First-principles data

compound & symmetry & theory & result \\
\hline
Cs2Li14Pb3O14 & Immm & r2SCAN & mean phonon frequency (Cs) 77 cm-1; mean phonon frequency (Li) 432 cm-1; mean phonon frequency (Pb) 135 cm-1; mean phonon frequency (O) 368 cm-1 \\
pyrochlore lutetium stannate & - & r2SCAN & mean phonon frequency (Lu) 110 cm-1; mean phonon frequency (Sn) 226 cm-1; mean phonon frequency (O) 443 cm-1 \\
Cu2HgSiTe2Se2 & Fmm2 & r²SCAN+rVV10 & mean phonon frequency (Cu) 121 cm-1; mean phonon frequency (Hg) 58 cm-1; mean phonon frequency (Si) 328 cm-1; mean phonon frequency (Te) 122 cm-1; mean phonon frequency (Se) 150 cm-1 \\
indium(III) selenide (In$_2$Se$_3$) & No. 12 & r²SCAN+rVV10 & mean phonon frequency (In) 108 cm-1; mean phonon frequency (Se) 132 cm-1 \\
CdIn$_4$P$_4$S & No. 160 & r²SCAN+rVV10 & mean phonon frequency (Cd) 96 cm-1; mean phonon frequency (In) 123 cm-1; mean phonon frequency (P) 292 cm-1; mean phonon frequency (S) 241 cm-1 \\
alpha-cadmium sulfate & - & r2SCAN & mean phonon frequency (Cd) 112 cm-1; mean phonon frequency (S) 679 cm-1; mean phonon frequency (O) 506 cm-1 \\
MgRuO$_4$ & No. 14 & r2SCAN & mean phonon frequency (Mg) 311 cm-1; mean phonon frequency (Ru) 246 cm-1; mean phonon frequency (O) 445 cm-1 \\
NdBO3 & P-1 & r2SCAN & mean phonon frequency (Nd) 144 cm-1; mean phonon frequency (B) 897 cm-1; mean phonon frequency (O) 477 cm-1 \\
Sr$_6$CaZr(BO$_3$)$_6$ & No. 148 & r2SCAN & mean phonon frequency (Sr) 130 cm-1; mean phonon frequency (Ca) 224 cm-1; mean phonon frequency (Zr) 239 cm-1; mean phonon frequency (B) 895 cm-1; mean phonon frequency (O) 460 cm-1 \\
BaP$_3$ & No. 12 & r²SCAN+rVV10 & mean phonon frequency (Ba) 84 cm-1; mean phonon frequency (P) 273 cm-1 \\
ZrGeSb & P4/nmm & r2SCAN & mean phonon frequency (Zr) 175 cm-1; mean phonon frequency (Ge) 154 cm-1; mean phonon frequency (Sb) 121 cm-1 \\
sillenite-type bismuth silicon oxide & - & r2SCAN & mean phonon frequency (Bi) 107 cm-1; mean phonon frequency (Si) 561 cm-1; mean phonon frequency (O) 387 cm-1 \\
Ca4P2Te & Fd-3m & r²SCAN+rVV10 & mean phonon frequency (Ca) 174 cm-1; mean phonon frequency (P) 226 cm-1; mean phonon frequency (Te) 80 cm-1 \\
tungsten trioxide (WO$_3$) & No. 14 & r2SCAN & mean phonon frequency (W) 204 cm-1; mean phonon frequency (O) 472 cm-1 \\
Bi$_2$Ge$_3$Se$_6$ & No. 160 & r²SCAN+rVV10 & mean phonon frequency (Bi) 74 cm-1; mean phonon frequency (Ge) 123 cm-1; mean phonon frequency (Se) 120 cm-1 \\
cubic strontium fluoride & No. 225 & r2SCAN & mean phonon frequency (Sr) 149 cm-1; mean phonon frequency (F) 251 cm-1 \\